Simulation summary

Calculations on NaBiSe$_{2}$ [R$\bar{3}$m] (carriers: holes) with full matrix elements in PBEsol, on HSE06's bands yield a hole mobility calculated with full matrix elements of 10 cm2/V·s.